Calculations on As_{Se} in CdHg3SeTe3 (R3m) (substituted fraction x = 1/4) with r²SCAN yield a lattice constant a of 9.135 Å, a lattice constant c of 11.19 Å, a mean distance from the doped site to its 4 nearest neighbours of 2.580 Å and a change in volume per atom of -0.532 %. Calculations on H_{O} in antiperovskite Ba3SnO (substituted fraction x = 1/8) with r²SCAN yield a lattice constant a of 5.481 Å, a mean distance from the doped site to its 6 nearest neighbours of 2.870 Å and a change in volume per atom of 0.809 %. With r²SCAN, we obtain for ZrPtCuAl (F-43m) a lattice constant a of 6.335 Å. Calculations on ZnAg4 (Immm) with r²SCAN (remark: doubtful: the k-mesh, or the interpolation on it, may be too coarse) yield a lattice constant a of 2.883 Å, a lattice constant b of 3.991 Å and a lattice constant c of 14.47 Å. With r²SCAN, we obtain for As_{Cu} (site 1 of 2) in kesterite copper zinc tin selenide (I-4) (substituted fraction x = 1/8) a lattice constant a of 5.771 Å, a lattice constant c of 11.53 Å, a mean distance from the doped site to its 4 nearest neighbours of 2.646 Å and a change in volume per atom of 3.820 %. With r²SCAN+D3(BJ), we obtain for Hf2TaSe3Te3 (P3m1) a lattice constant a of 3.754 Å and a lattice constant c of 19.62 Å. With rVV10, we obtain for VMn2Se3 (Pm) a lattice constant a of 7.100 Å, a lattice constant b of 3.571 Å and a lattice constant c of 9.773 Å. Calculations on Ag_{Au} in Pt6AuGa (P4/mmm) (substituted fraction x = 1/4) with r²SCAN yield a lattice constant a of 3.949 Å, a lattice constant c of 7.875 Å, a mean distance from the doped site to its 12 nearest neighbours of 2.824 Å and a change in volume per atom of -0.124 %.